borophosphosilicate glass with a 3:2:14 molar ratio of boron to phosphorus to silicon (model composition Si28B6P4O75), reaction Si-O + CH3OH → Si-OCH3 + H-O of one molecule with one Si-O bond, at one 1.66 Å bond picked for a low transition state, with the attacked Si bonded to 4 O, and the leaving O to 1 P and 1 Si at an angle of 123° to the bond / r2SCAN+rVV10 (remark: the glass is a bond-switching model; other bonds change too; rough, as the saddle's unstable mode wasn't resolved; includes a lasting rearrangement of the glass; a higher saddle may lie on the way) / ZPE(TS) − ZPE(free gas) − ZPE(empty glass): 0.05 eV
borosilicate glass (Si30B8O72 model, Si:B = 15:4), reaction B-O + HCl → B-Cl + H-O of one molecule with one B-O bond, at one 1.36 Å bond picked for a low transition state, with the attacked B bonded to 3 O, and the leaving O to 1 B and 1 Si at an angle of 138° to the bond / r2SCAN+rVV10 (remark: the glass is a bond-switching model; the attacked bond doesn't fully break) / ZPE(TS) − ZPE(free gas) − ZPE(empty glass): 0.00 eV / ZPE-corrected minus uncorrected reaction energy (both measured from the free gas and the empty glass): 0.13 eV
silicon-rich hydrogenated amorphous silicon nitride (SiN:H) with 13% H (modelled as Si52N56H16), reaction Si-Si + H2 → Si-H + H-Si of one molecule with one Si-Si bond, at one 2.26 Å bond picked for a low transition state, with the attacked Si bonded to 3 N and 1 Si, and the leaving Si to 3 N and 1 Si at angles of 96°, 109° and 122° to the bond / r2SCAN+rVV10 (remark: the glass is a bond-switching model; a higher saddle may lie on the way) / ZPE(TS) − ZPE(free gas) − ZPE(empty glass): 0.12 eV
amorphous H12Si108 (a-Si:H, 10 at.% H), reaction Si-Si + CH3OH → Si-OCH3 + H-Si of one molecule with one Si-Si bond, at one 2.43 Å bond picked for a low product, with the attacked Si bonded to 4 Si, and the leaving Si to 4 Si at angles of 62°, 91° and 119° to the bond / r2SCAN+rVV10 (remark: a learned potential made the glass; other bonds change too; some cells of the glass have a lower form; a higher saddle may lie on the way) / ZPE(TS) − ZPE(free gas) − ZPE(empty glass): -0.08 eV
SiOₓ glass (x = 1.75, simulated as Si40O70), reaction Si-O + HCl → Si-Cl + H-O of one molecule with one Si-O bond, at one 1.65 Å bond picked for a low transition state, with the attacked Si bonded to 3 O and 1 Si, and the leaving O to 2 Si at an angle of 146° to the bond / r2SCAN+rVV10 (remark: the glass is a bond-switching model; rough, as the saddle's unstable mode wasn't resolved) / ZPE(TS) − ZPE(free gas) − ZPE(empty glass): 0.05 eV
amorphous GeSe, reaction Ge-Ge + H2O → Ge-OH + H-Ge of one molecule with one Ge-Ge bond, at one 2.65 Å bond picked for a low transition state, with the attacked Ge bonded to 2 Se and 2 Ge, and the leaving Ge to 2 Se and 2 Ge at angles of 99°, 108° and 140° to the bond / r2SCAN+rVV10 (remark: a learned potential made the glass; the highest of 2 saddles) / ZPE(TS) − ZPE(free gas) − ZPE(empty glass): 0.04 eV
a-Zn2SiO4, reaction Zn-O + CH3OH → Zn-OCH3 + H-O of one molecule with one Zn-O bond, at one 1.97 Å bond picked as typical, with the attacked Zn bonded to 4 O, and the leaving O to 1 Si and 2 Zn at angles of 117° and 130° to the bond / r2SCAN+rVV10 (remark: a learned potential made the glass; other bonds change too; rough, as the saddle's unstable mode wasn't resolved; leaves out any barrier to the bond's final parting; includes a lasting rearrangement of the glass) / ZPE(TS) − ZPE(free gas) − ZPE(empty glass): 0.05 eV
Si(100)-(2×1), with one Cl on each dimer atom, etch step (*Ge)(*Si)(*SiCl)SiCl + Cl(g) → (*Si)(*SiCl)SiCl2 + *Ge• (Cl• breaking the Si-Ge back bond, from the Si side; Ge in place of one of the site's Si neighbours), 1.18 nm² cell / r2SCAN+rVV10 (remark: its electronic state is in doubt; other bonds change too; the etchant has already bound at the start; the saddle may be that of another motion; without the halogen atom's spin-orbit coupling) / difference in zero-point vibrational energy between the transition state and the separated reactants: 0.01 eV
a-CaMgSi2O6, reaction Ca-O + H2 → Ca-H + H-O of one molecule with one Ca-O bond, at one 2.33 Å bond picked as typical, with the attacked Ca bonded to 8 O, and the leaving O to 1 Si, 1 Mg and 2 Ca at angles of 84°, 91° and 140° to the bond / r2SCAN+rVV10 (remark: a learned potential made the glass; other bonds change too; rough, as the saddle's unstable mode wasn't resolved) / ZPE(TS) − ZPE(free gas) − ZPE(empty glass): 0.16 eV